Calculated properties

We ran PBEsol on Mg$_{2}$SbI (P$\bar{6}$m2) (at 0.5 GPa) and found that its N(E$_{F}$) is 0.124 states/eV per atom. When yttrium orthoscandate (P3m1) is calculated with PBE+D3(BJ), the mass per unit volume is 4.913 g/cc, the average nearest-neighbor distance is 2.163 angstrom, the unit cell dimension a is 3.525 angstrom, the c is 5.711 angstrom and the mean distance between the yttrium site and the 4 closest atoms is 2.244 angstrom. When YScO3 (perovskite, Pnma) is measured, the density is 4.931 g/cm³ (from unit-cell volume). We ran Stillinger-Weber (force field) on Cd$_{5}$SSe$_{2}$Te$_{2}$ (R3m) (-4.5% biaxial strain in the (0001) plane, other dimensions held) and found that its elastic strain energy is 45.47 meV atom⁻¹ and its average in-plane stress (tensile positive) is -6.194 GPa. We ran HSE06@PBE on Ga$_{3}$AlAs$_{4}$ (Amm2) and found that its calculated energy band gap is 1.39 eV. In the lab, Ga0.75Al0.25As (alloy, F-43m) shows a band gap of 1.81 eV (film, 300 K, direct, reflectivity). When a 2D sheet of germanium(II) selenide (+1.5% uniaxial strain along a shortest lattice vector) is calculated with HSE06, the electron affinity (EA) is 3.27 eV. We ran PBE on Mo$_{5}$Ni (Cmmm) (at 7.5 GPa) and found that its density of states N(E) averaged over approximately E$_{F}$ ± 0.2 eV is 0.977 states/eV per atom. We ran MACE-MPA-0+D3(BJ) (machine-learned potential) on AsBrCd2 (P3m1) ((0001) biaxial strain, ε = +0.5%) and found that its elastic strain energy is 0.354 meV atom⁻¹ and its average in-plane stress (tensile positive) is 0.357 GPa. When MgZnCu (Imma) (+1.2% uniaxial strain along [100]) is calculated with PBE+D3(BJ) (remark: doubtful), the elastic strain energy is 1.203 meV atom⁻¹. When Sn$_{8}$S$_{2}$Se$_{3}$Te$_{3}$ (Pmm2) (+2% biaxial strain in the (010) plane) is calculated with PBE, the unit cell dimension a is 4.434 angstrom, the lattice parameter b is 8.582 angstrom, the c is 12.82 angstrom, the mass per unit volume is 5.558 g/cc, the average nearest-neighbor distance is 2.881 angstrom and the shortest Te nearest-neighbour distance is 3.041 angstrom. We ran r2SCAN on InGaAlSb$_{3}$ (P3m1) and found that its bulk modulus B is 50 GPa. We ran HSE06@PBE on zirconium orthogermanate (Cmmm) and found that its calculated smallest direct gap is 3.230 eV. When BaTiO$_{2}$S (Pmm2) (-0.8% biaxial strain in the (010) plane) is calculated with PBEsol, the longest center-to-vertex distance in the Ba coordination polyhedron is 3.141 angstrom and the out-of-plane strain ε$_{⊥}$ for the (010) orientation is 0.269 %. We ran PET-OMat-S (machine-learned potential) on Na$_{2}$PdC$_{2}$ (P$\bar{3}$m1) (-1.2% biaxial strain in the (0001) plane) and found that its elastic strain energy is 1.231 meV atom⁻¹ and its average in-plane stress (tensile positive) is -0.907 GPa. We ran PET-OMAD-S (machine-learned potential) on CsTlNb2O7 (P4/mmm) (at 4 GPa) and found that its mean atomic volume is 14.7 Å³/atom. We ran PBEsol on HfTi$_{4}$V$_{2}$N$_{7}$ (R3m) (-2.25% biaxial strain in the (0001) plane) and found that its out-of-plane strain ε$_{⊥}$ for the (0001) orientation is 1.870 %. We ran WC on WAg (Pmma) and found that its calculated energy band gap is 0.00 eV.